Simulation summary

formula; symmetry; system; functional; remark; summed spin population Σρ(H) [electrons]; summed spin population Σρ(N) [electrons]; summed spin population Σρ(O) [electrons]; summed spin population Σρ(Y) [electrons]
cubic Y2O3; Ia-3; N on O's site next to interstitial H, charge -1, spin 1/2, about C1 symmetry; HSE06; this charge is never the stable one; 0.00; 0.01; 0.38; 0.61